formula & space group & theory & result \\
\hline
niobium telluride Nb₉Te₈ & P1, no. 1 & r2SCAN & avg. Bader charge (Nb) 0.73 e; avg. Bader charge (Te) -0.82 e \\
Y-Co-Al compound Y₁₂Co₅Al & Immm, no. 71 & r2SCAN & avg. Bader charge (Co) -2.03 e; avg. Bader charge (Al) -2.44 e \\
Y-Zn compound YZn & Cmcm, no. 63 & r2SCAN & avg. Bader charge (Y) 1.45 e; avg. Bader charge (Zn) -1.45 e \\
La7AsBr12 & R-3 & r²SCAN+rVV10 & avg. Bader charge (La) 1.61 e; avg. Bader charge (As) -2.19 e; avg. Bader charge (Br) -0.76 e \\
LaAgGeTe₃ & P2₁/m, no. 11 & r²SCAN+rVV10 & avg. Bader charge (Ag) 0.06 e; avg. Bader charge (La) 1.69 e; avg. Bader charge (Ge) 0.53 e; avg. Bader charge (Te) -0.76 e \\
Fe3Cr2P6TeO24 & R3 & r²SCAN+U & avg. Bader charge (Fe) 1.89 e; avg. Bader charge (Cr) 1.99 e; avg. Bader charge (P) 3.89 e; avg. Bader charge (Te) 2.52 e; avg. Bader charge (O) -1.48 e \\
iron iridium oxide FeIrO₄ & P2/c, no. 13 & r²SCAN+U & avg. Bader charge (Fe) 1.95 e; avg. Bader charge (Ir) 2.07 e; avg. Bader charge (O) -1.00 e \\
Sr-Au-Bi compound Sr₈AuBi₅ & I-4, no. 82 & r²SCAN+rVV10 & avg. Bader charge (Sr) 1.36 e; avg. Bader charge (Au) -1.14 e; avg. Bader charge (Bi) -1.95 e \\